DFT results

- CdZn3O4(100) surface (No. 121), 11.7 Å thick film: r²SCAN surface energy 2.05 J/m²
- AgCuNiSn(10-10) surface (No. 166), 6.3 Å thick film: r²SCAN surface energy 1.16 J/m²
- MnAlSi(110) surface (No. 107), 10.6 Å thick film: GGA-PBEsol surface energy 2.05 J/m²
- Pb4S3Se(100) surface (No. 59), 10.5 Å thick film: optB86b-vdW (remark: doubtful: it includes the strain energy of another functional's geometry) surface energy 0.68 J/m²
- AuCu3 (Pmmm), (110) surface, 4.3 Å film: r²SCAN surface energy 1.28 J/m²
- ScZn2Ga2(100) surface (No. 139), 3.9 Å thick film: DFT-LDA (remark: doubtful: it includes the strain energy of another functional's geometry) surface energy 1.34 J/m²
- Mg2PdAl(0001) surface (No. 194), 4.3 Å thick film: BLYP (remark: doubtful: it includes the strain energy of another functional's geometry) surface energy 0.55 J/m²
- Ti2Si(10-10) surface (No. 194), 15.2 Å thick film: GGA-PBEsol surface energy 2.59 J/m²
- Nb3TiC2Ge2(11-20) surface (No. 156), 6.3 Å thick film: GGA-PBEsol surface energy 2.54 J/m²
- InAlO3(11-20) surface (No. 161), 10.3 Å thick film: GGA-PBEsol surface energy 1.41 J/m²
- Co3Cu(110) surface (No. 123), 8.7 Å thick film: r²SCAN (remark: doubtful: it includes the strain energy of another functional's geometry) surface energy 2.24 J/m²
- LaZnAl(100) surface (No. 62), 11.5 Å thick film: r2SCAN+SOC (remark: doubtful: it includes the strain energy of another functional's geometry) surface energy 1.27 J/m²